| Crystal | Space group | Case | Theory | Remark | Result |
|---|---|---|---|---|---|
| Si | - | interstitial Tc (Tc$_{\mathrm{i}}$), ground-state configuration in each charge state | r2SCAN | - | relaxation volume of the defect with charge 0 0.8 Å3; min. slope of formation energy vs. (001) biaxial tensile strain across orientational variants of the defect, charge 0 -18 meV/%; maximum dE_f/dε over defect orientations for biaxial tensile strain in the (001) plane, charge state 0 0 meV/%; minimum ∂E$_{form}$/∂ε over orientations, uniaxial tension along [110] with lateral relaxation, charge state 0 -9 meV/%; dE_f/dε for uniaxial stress ∥ [110] (ε > 0 in tension, q = 0, max. over orientations) 0 meV/% |
| BePd$_{2}$ | #139 | - | r²SCAN + Boltzmann transport with electron-phonon scattering | this method missed its lab check | a-axis phonon-limited resistivity at 295 K 2.92 uOhm cm; electron-phonon resistivity at 295 K along [001] 4.77 uOhm cm; resistivity due to phonon scattering at T = 295 K (1/σ$_{avg}$, with σ averaged over directions) 3.36 uOhm cm; electron mean free path λ at 295 K, from the ρλ product and the phonon-limited resistivity 26.8 nm |
| amorphous indium zinc oxide with an atomic In:Zn ratio of 1:1 | - | In atom (bonded to 5 O at 2.01 to 2.35 Å), no defects, quench #2 | HSE06 on r²SCAN geometries | such values missed their lab check, which had only other elements; a learned potential made the glass; the sign means little, as η is near 1 | nuclear quadrupole interaction constant C_Q(¹¹⁵In) 245 MHz |
| dissociative electron ionisation of isolated Ru(CO)$_{2}$(N$_{2}$) (products: Ru(CO)(N$_{2}$), CO⁺, 2 e⁻) | - | - | B2GP-PLYP-D3(BJ)//ωB97X-D3(BJ) | not checked against measurements | 0 K thermochemical threshold energy 16.12 eV |